## Y₂AgTe [R-3m, #166]
HSE results
energy of formation: -0.8 eV/atom